Simulation summary

Compound  Case  Method  Remark  Lower limit of the ALD temperature window (scanned from 50 to 400 °C) [°C]
thermal ALD of Ir on Ir(100) using Ir(CH2CHCH2)3 and H2  doses: 10 Pa for 2 s then 100 Pa for 10 s, with 5 s purges  a mean-field microkinetic model on optB88-vdW//rev-vdW-DF2 (worse than guessing on published processes)  this model missed its lab check; the model has no sink for the precursor's carbon, so any that stays limits growth  175
thermal Ni(EtCp)2/H2O ALD of Ni on Ni(111)  doses: 10 Pa for 2 s then 100 Pa for 10 s, with 5 s purges  a mean-field microkinetic model on rev-vdW-DF2 (worse than guessing on published processes)  this model missed its lab check; may miss an oxide, with no Hubbard U; the model has no sink for the precursor's carbon, so any that stays limits growth; rests on which adsorbates are assumed to crowd each other; the precursor may go on decomposing, so the real window may end far lower; the film may be impure  350
thermal ALD of Rh on Rh(100) from Rh(acac)(CO)2, then O2  doses: 10 Pa for 2 s then 100 Pa for 10 s, with 5 s purges, acac: acetylacetonate  a mean-field microkinetic model on r²SCAN+rVV10//rev-vdW-DF2 (worse than guessing on published processes)  this model missed its lab check; the model has no sink for the precursor's carbon, so any that stays limits growth; saturation is unsure, as dense layers rebuild the surface; the window has gaps  75
thermal ALD of Ru on Ru(0001) from Ru(hfac)2(CO)2, then NH3, then H2  doses: 10 Pa for 2 s then 100 Pa for 10 s then 100 Pa for 10 s, with 5 s purges, hfac: hexafluoroacetylacetonate  a mean-field microkinetic model on rev-vdW-DF2 (worse than guessing on published processes)  this model missed its lab check; the model has no sink for the precursor's carbon, so any that stays limits growth; rests on which adsorbates are assumed to crowd each other; the precursor may go on decomposing, so the real window may end far lower; the film may be impure  375